Calculated properties

PBEsol + Boltzmann transport with a constant mean free path predicts that Heusler Cu$_2$TiIn (Fm$\bar{3}$m) (r2SCAN-optimized geometry) (remark: the same calculation in r2SCAN missed its lab check) has an ordinary weak-field Hall coefficient at 295 K (negative if electron-like) of -2.19 ×10⁻¹⁰ m³/C. LAK + Boltzmann transport with a constant mean free path predicts that Be4B (P4/nmm) (r2SCAN structure) (remark: the same calculation in r2SCAN missed its lab check; so anisotropic that a polycrystal's value can lie far from the mean) has an ordinary weak-field Hall coefficient at 295 K (negative if electron-like) (field along a) of 1.36 ×10⁻¹⁰ m³/C, an ordinary weak-field Hall coefficient at 295 K (negative if electron-like) (field along c) of -0.568 ×10⁻¹⁰ m³/C and an ordinary weak-field Hall coefficient at 295 K (negative if electron-like) (averaged over directions) of 0.718 ×10⁻¹⁰ m³/C. r²SCAN+SOC + Boltzmann transport with a constant mean free path predicts that the Ta-Co compound Ta$_2$Co (I4/mcm) (r2SCAN-optimized geometry) (remark: the same calculation in r2SCAN missed its lab check) has an ordinary weak-field Hall coefficient at 295 K (negative if electron-like) (field along a) of 2.26 ×10⁻¹⁰ m³/C, an ordinary weak-field Hall coefficient at 295 K (negative if electron-like) (field along c) of -2.20 ×10⁻¹⁰ m³/C and an ordinary weak-field Hall coefficient at 295 K (negative if electron-like) (averaged over directions) of 0.775 ×10⁻¹⁰ m³/C. PBEsol + Boltzmann transport with a constant relaxation time gives the Lu-Au-In compound LuAuIn (P$\bar{6}$2m) (r2SCAN-optimized geometry) (remark: the same calculation in r2SCAN missed its lab check on Hall coefficients for a constant mean free path; so anisotropic that a polycrystal's value can lie far from the mean) an ordinary weak-field Hall coefficient at 295 K (negative if electron-like) (field along a) of 3.22 ×10⁻¹⁰ m³/C, an ordinary weak-field Hall coefficient at 295 K (negative if electron-like) (field along c) of 72.4 ×10⁻¹⁰ m³/C and an ordinary weak-field Hall coefficient at 295 K (negative if electron-like) (averaged over directions) of 26.3 ×10⁻¹⁰ m³/C. PBEsol + Boltzmann transport with a constant relaxation time gives the Sr-Au compound SrAu$_2$ (Imma) (crystal structure from r²SCAN, cell edges a, b, c in order of increasing length) (remark: the same calculation in r2SCAN missed its lab check on Hall coefficients for a constant mean free path) an ordinary weak-field Hall coefficient at 295 K (negative if electron-like) (field along a) of -3.69 ×10⁻¹⁰ m³/C, an ordinary weak-field Hall coefficient at 295 K (negative if electron-like) (field along b) of -1.14 ×10⁻¹⁰ m³/C, an ordinary weak-field Hall coefficient at 295 K (negative if electron-like) (field along c) of -2.65 ×10⁻¹⁰ m³/C and an ordinary weak-field Hall coefficient at 295 K (negative if electron-like) (averaged over directions) of -2.50 ×10⁻¹⁰ m³/C. LAK + Boltzmann transport with a constant relaxation time gives the Li-Ag-Al compound LiAg$_2$Al (Fm$\bar{3}$m) (r2SCAN-optimized geometry) (remark: the same calculation in r2SCAN missed its lab check on Hall coefficients for a constant mean free path) an ordinary weak-field Hall coefficient at 295 K (negative if electron-like) of 0.452 ×10⁻¹⁰ m³/C. r²SCAN + Boltzmann transport with a constant mean free path gives stannite SnHgCu2Te4 (r2SCAN structure) (remark: this method missed its lab check; without dispersion, so weakly bound layers or chains may lie too far apart; its Fermi surface is small, so slight doping could change this greatly; it has a gap, or nearly one, in some functional, so may be no metal) an ordinary weak-field Hall coefficient at 295 K (negative if electron-like) (field along a) of -343 ×10⁻¹⁰ m³/C, an ordinary weak-field Hall coefficient at 295 K (negative if electron-like) (field along c) of -964 ×10⁻¹⁰ m³/C and an ordinary weak-field Hall coefficient at 295 K (negative if electron-like) (averaged over directions) of -550 ×10⁻¹⁰ m³/C. PBEsol + Boltzmann transport with electron-phonon scattering predicts that stumpflite (PtSb) (remark: the same calculation in r2SCAN missed its lab check on Hall coefficients for a constant mean free path) has an ordinary weak-field Hall coefficient at 295 K (negative if electron-like) (field along a) of -0.782 ×10⁻¹⁰ m³/C, an ordinary weak-field Hall coefficient at 295 K (negative if electron-like) (field along c) of -1.39 ×10⁻¹⁰ m³/C, an ordinary weak-field Hall coefficient at 295 K (negative if electron-like) (averaged over directions) of -0.985 ×10⁻¹⁰ m³/C and a phonon-limited Hall mobility at 295 K (from the means over directions) of 6.0 cm²/(V s). r²SCAN+SOC + Boltzmann transport with a constant relaxation time predicts that the Ca-Ag compound CaAg$_2$ (Imma) (crystal structure from r²SCAN, cell edges a, b, c in order of increasing length) (remark: the same calculation in r2SCAN missed its lab check on Hall coefficients for a constant mean free path) has an ordinary weak-field Hall coefficient at 295 K (negative if electron-like) (field along a) of -4.72 ×10⁻¹⁰ m³/C, an ordinary weak-field Hall coefficient at 295 K (negative if electron-like) (field along b) of -1.90 ×10⁻¹⁰ m³/C, an ordinary weak-field Hall coefficient at 295 K (negative if electron-like) (field along c) of -1.83 ×10⁻¹⁰ m³/C and an ordinary weak-field Hall coefficient at 295 K (negative if electron-like) (averaged over directions) of -2.82 ×10⁻¹⁰ m³/C. r²SCAN + Boltzmann transport with a constant relaxation time gives SrCa$_2$In$_2$Ge (strontium calcium indium germanide) (Cmcm) (crystal structure from r²SCAN, cell edges a, b, c in order of increasing length) (remark: this method missed its lab check on Hall coefficients for a constant mean free path; so anisotropic that a polycrystal's value can lie far from the mean) an ordinary weak-field Hall coefficient at 295 K (negative if electron-like) (field along a) of 18.1 ×10⁻¹⁰ m³/C, an ordinary weak-field Hall coefficient at 295 K (negative if electron-like) (field along b) of -4.32 ×10⁻¹⁰ m³/C, an ordinary weak-field Hall coefficient at 295 K (negative if electron-like) (field along c) of -11.6 ×10⁻¹⁰ m³/C and an ordinary weak-field Hall coefficient at 295 K (negative if electron-like) (averaged over directions) of 0.733 ×10⁻¹⁰ m³/C. r²SCAN + Boltzmann transport with a constant relaxation time gives NiAs-type NbS (P6$_3$/mmc) (r2SCAN-optimized geometry) (remark: this method missed its lab check on Hall coefficients for a constant mean free path; the lattice has imaginary phonons at 295 K in one or more functionals) an ordinary weak-field Hall coefficient at 295 K (negative if electron-like) (field along a) of -2.68 ×10⁻¹⁰ m³/C, an ordinary weak-field Hall coefficient at 295 K (negative if electron-like) (field along c) of -1.31 ×10⁻¹⁰ m³/C and an ordinary weak-field Hall coefficient at 295 K (negative if electron-like) (averaged over directions) of -2.23 ×10⁻¹⁰ m³/C. PBEsol + Boltzmann transport with a constant relaxation time predicts that the La-Au compound La$_2$Au (Pnma) (at the r2SCAN equilibrium geometry, lattice constants ordered b < a < c) (remark: the same calculation in r2SCAN missed its lab check on Hall coefficients for a constant mean free path; a component's sign depends on the scattering that is assumed; so anisotropic that a polycrystal's value can lie far from the mean) has an ordinary weak-field Hall coefficient at 295 K (negative if electron-like) (field along a) of 1.37 ×10⁻¹⁰ m³/C, an ordinary weak-field Hall coefficient at 295 K (negative if electron-like) (field along b) of 4.57 ×10⁻¹⁰ m³/C, an ordinary weak-field Hall coefficient at 295 K (negative if electron-like) (field along c) of 0.559 ×10⁻¹⁰ m³/C and an ordinary weak-field Hall coefficient at 295 K (negative if electron-like) (averaged over directions) of 2.17 ×10⁻¹⁰ m³/C.